Rb2CdSbH in P21/m
functional: hybrid DFT (HSE06)
formation energy: -0.36 eV per atom

SrPdIn3Ga in Cm
functional: PET-OMat-S (machine-learned potential)
formation energy: -0.47 eV per atom

monoclinic ordered Sr0.5Ca0.5TaNO2 in Pm
functional: DFT-LDA
remark: doubtful: it includes the strain energy of another functional's geometry
formation energy: -2.79 eV per atom

Mn3Fe6Co2Ni4 in P-1
functional: N12
remark: doubtful: it includes the strain energy of another functional's geometry
formation energy: 0.03 eV per atom

tetragonal Y6Pd4MgGa in I4/mmm
functional: DFT (PBEsol)
formation energy: -0.69 eV per atom

Ti2MnSe3S3 in Cm
functional: r2SCAN+rVV10
formation energy: -1.23 eV per atom

PtAuAgZn in P4mm
functional: DFT (r2SCAN)
formation energy: -0.27 eV per atom

CuCoS2 in R-3m
functional: r2SCAN+rVV10
formation energy: -0.46 eV per atom

Sc2GeSe in R-3m
functional: DFT (r2SCAN)
formation energy: -1.44 eV per atom

trigonal Ni2CuIn2 in P-3m1
functional: DFT (PBEsol)
formation energy: -0.06 eV per atom

trigonal scandium sesquisulfide in P-3m1
functional: rev-vdW-DF2
formation energy: -2.03 eV per atom
measured: Sc2S3 (Fddd): formation enthalpy = -1171.5 kJ/mol (298 K)

monoclinic ordered NiTe0.5Se1.5 in C2/m
functional: MACE-MPA-0 (machine-learned potential)
remark: doubtful: it includes the strain energy of another functional's geometry
formation energy: -0.26 eV per atom

Ti4CoIr3As4 in P-43m
functional: DFT (PBEsol)
formation energy: -0.84 eV per atom

orthorhombic LaY3In2 in Pmc2_1
functional: BEEF-vdW
remark: doubtful: it includes the strain energy of another functional's geometry
formation energy: -0.34 eV per atom

Ta3FeCo7Sn in R3m
functional: DFT (PBEsol)
formation energy: -0.20 eV per atom

tetragonal CaGa2SiN4 in I-42m
functional: DFT (PBEsol)
formation energy: -0.87 eV per atom